Os (osmium) (P6₃/mmc, hexagonal), Al diffusion by exchange with a vacancy, substituting for Os, as a complex with a vacant Os site by r²SCAN (remark: not checked against measurements) → migration barrier (within the (001) plane) 3.05 eV, upper bound on the migration barrier (in all three dimensions) 3.11 eV, top of the highest hop in which the guest moves (above the lowest guest-vacancy pair) 0.88 eV, solute-vacancy binding energy (positive if they attract) 0.38 eV